Calculated properties

Crystal, Space group, System, Method, Remark, Result
KVOBr3Cl, "P1, no. 1", -0.75% equibiaxial strain in (001), DFT-r2SCAN, -, strain normal to the (001) plane 0.370 %
Sr2IrNiO6, "I4/m, no. 87", -, DFT-r2SCAN, -, largest spin moment on one atom 1.773 μB
Ag2AuIn, "P4/mmm, no. 123", -, DFT-r2SCAN, -, volume 18 Å³/atom
HfTaNbAl9, "Fmm2, no. 42", -, MACE-MPA-0 (machine-learned potential), -, lowest optical phonon at the zone centre (negative if imaginary) 86.45 cm⁻¹
BaMgPH, "P3m1, no. 156", -, WC, -, computed smallest direct gap 2.433 eV
BaAl2AgSi, "I4mm, no. 107", -, DFT-r2SCAN, -, "resistivity times mean free path, ρλ (along c) 187.4 10⁻¹⁶ Ω m²"
Sr2SnO2SeS, "Cm, no. 8", -0.5% equibiaxial strain in (100), DFT-HSE06, -, computed smallest direct gap 3.136 eV
Cs2SeCl4Br2, "I4/mmm, no. 139", +3% equibiaxial strain in (001), DFT-r2SCAN, -, volume 34 Å³/atom
LiLaScCd, F-43m, -, DFT (LDA), -, volume 24 Å³/atom
YInCu2O4, "P2/m, no. 10", -, DFT-r2SCAN, -, highest zone-centre vibration of the computed cell 671.2 cm⁻¹; energy of mixing from YCuO2 and InCuO2 in the R-3m structure 27.02 meV/atom
BaBi2O4, "C2/m, no. 12", external pressure of 4.5 GPa, rVV10, without LO-TO splitting, highest zone-center phonon 622 cm-1
ordered Mo0.5W0.5O3, "P4/n, no. 85", -, rev-vdW-DF2, doubtful, electron effective mass 0.26 m_e
Mg4NbS3O2, "Cm, no. 8", -, DFT-PBEsol, -, volume 14 Å³/atom
BeAu2I3Br, "Cm, no. 8", -, SevenNet-l3i5 (machine-learned potential), without LO-TO splitting, highest zone-center phonon 559 cm-1
RbLi2F3, "Immm, no. 71", -, DFT-HSE06, -, computed smallest direct gap 9.621 eV
SnGe2Si5, P-42m, "+2% uniaxial strain along [001], other dimensions held", WC, doubtful: the gap is so narrow that the bands may be crossed or inverted, computed smallest direct gap 0.132 eV